Simulation summary

compound	symmetry	case	method	remark	result
an O vacancy with added H near the interface of orthorhombic HfO2(100) on amorphous SiO2	-	0.7 Å into the orthorhombic HfO2 from interface 1	r2SCAN meta-GGA	one site in one model; not checked against measurements	binding energy (positive if bound) relative to interstitial H 6.1 Å into the orthorhombic HfO2 (Fermi level at the CBM of orthorhombic HfO2) 0.45 eV
Al1 Rh1	Pm-3m	palladium on the aluminum site (PdAl)	RPBE on r2SCAN geometries	not checked against measurements; may not be converged with the cell's size	heat of solution of palladium (references: bulk Pd and bulk Al) 1.76 eV
gaseous SnOBr	-	name: bromooxotin	G0W0@ωB97X-D3(BJ)//ωB97X-D3(BJ)	not checked against measurements	binding energy of occupied level 13 counted down from the HOMO, degenerate levels counted once 23.8 eV; binding energy of occupied level 14 counted down from the HOMO, degenerate levels counted once 27.4 eV; binding energy of occupied level 15 counted down from the HOMO, degenerate levels counted once 29.6 eV
HF2⁻ attack on a Si(OSiH3)(OH)2-OSiH3 cluster representing SiO2 with Si–O bond rupture in aqueous medium	-	1 M etchant, 2 more waters treated explicitly, associative channel	r2SCAN-D4/SMD//B3LYP-D4	this method missed its lab check; in ωB97M-V/SMD it lies below a neighboring minimum, so is no barrier from that side	Gibbs free energy of the second transition state (H transfer) relative to the separated reactants at 25 °C 26.4 kJ mol⁻¹